Computed values

Within r²SCAN, Zn at the Σ3 (112)[1-10] symmetric tilt grain boundary (coherent twin) in bcc W (substituting for W, 8.13 solute atoms per nm²) is found to have a nearest-neighbour Zn–W spacing (minimum) of 2.65 Å, a nearest-neighbor Zn-Zn distance (shortest) of 2.74 Å, a Bader charge on the zinc solute of -0.03 e and an extra boundary-normal displacement of the grains compared with the clean boundary (positive = expansion) of -0.11 Å.